Task: estimate the optB86b-vdW result for Sn2GeSi in R3m (remark: doubtful: it includes the strain energy of another functional's geometry).
Answer: ΔEf 0.09 eV per atom

Task: estimate the r2SCAN result for Na2Te in Pnma, no. 62 (remark: doubtful: it includes the strain energy of another functional's geometry).
Answer: ΔEf -1.11 eV per atom
As measured, Na2Te (II) has a formation enthalpy of -84 kcal/mol, or -1.21 eV/atom.

Q: What does r²SCAN+D3(BJ) give for a nanosheet of Sb2SeTe2 in R3m, no. 160 (1-layer) (remark: doubtful)?
A: The valence band maximum below the vacuum level is 5.02 eV.

Q: What does PET-MAD-S 1.6 (machine-learned potential) give for InGaAlP3 in Imm2, no. 44?
A: The lowest ω_opt(Γ) (< 0 if imaginary) is 76.57 cm-1.

Q: What does PBE give for CoCu in P2/m, no. 10?
A: The DOS within ~0.2 eV of EF is 0.831 states/eV per atom, the DOS spin polarization near EF is -60.51 % and the maximum site-projected spin moment is 1.564 μ_B.

Q: What does PBE give for ScLuO3 (001) in C2/m, no. 12 (17.6 Å thick)?
A: The EA is 2.28 eV.

Task: estimate the LDA result for a neutral Si(Cr) center in a sheet of CrSiTe3 (30-site supercell).
Answer: electron work function 4.77 eV

Task: estimate the PBE0@PBE result for a nanosheet of CdSnI3Br in Cm, no. 8 (2-layer slab) (remark: doubtful).
Answer: EA 3.46 eV